Calculated properties

| crystal | functional | remark | rate per path of hopping in the easiest direction (25 °C) [s⁻¹] | rate per path of hopping in the easiest direction (100 °C) [s⁻¹] | rate per path of hopping in the easiest direction (250 °C) [s⁻¹] | rate per path of hopping in the easiest direction (400 °C) [s⁻¹] |
|---|---|---|---|---|---|---|
| a single Cu adatom on bare NiAl(110) | transition-state theory on rev-vdW-DF2 with r²SCAN+rVV10's prefactor | the same calculation in r2SCAN+rVV10 missed its lab check on barriers | 2e+06 | 3.3e+07 | 8.3e+08 | 5e+09 |
| single Rh adatom on clean TiN(100) | transition-state theory on r²SCAN+rVV10 | this method missed its lab check on barriers; the program warned about an electronic state | 30000 | 890000 | 4.2e+07 | 3.6e+08 |
| single Ir adatom on Ir(111) with 25% of the surface-layer atoms replaced by Sn | transition-state theory on RPBE with r²SCAN+rVV10's prefactor | not checked against measurements; the added element's arrangement is assumed | 1000 | 67000 | 7.6e+06 | 1.1e+08 |
| a single Cu adatom on Cu(111) under 1.5% of biaxial tension | transition-state theory on RPBE with r²SCAN+rVV10's prefactor | not checked against measurements; only a scale, as the barrier is under 3 kT | 2.2e+11 | 3.5e+11 | 5.8e+11 | 7.6e+11 |
| single Cu adatom on clean ZrN(100) | transition-state theory on RPBE with r²SCAN+rVV10's prefactor | the same calculation in r2SCAN+rVV10 missed its lab check on barriers; the program warned about an electronic state; only a scale, as the barrier is under 3 kT | 5e+11 | 6.3e+11 | 8.1e+11 | 9.4e+11 |
| single C adatom on clean α-Al2O3(0001) | transition-state theory on r²SCAN+rVV10 | this method missed its lab check on barriers; the prefactor is assumed, and may be tenfold off | 9.2e-13 | 1.1e-07 | 0.077 | 140 |
| single W adatom on Pd(1 ML, pseudomorphic)/Ru(0001) | transition-state theory on PBEsol with r²SCAN+rVV10's prefactor | not checked against measurements; functionals disagree on its spin; the added element's arrangement is assumed | 1.2e+08 | 8.2e+08 | 7.6e+09 | 2.6e+10 |
| single W adatom on W(110) with 25% of the surface-layer atoms replaced by Pd | transition-state theory on RPBE with r²SCAN+rVV10's prefactor | not checked against measurements; the added element's arrangement is assumed | 8.1e-14 | 1e-08 | 0.0066 | 11 |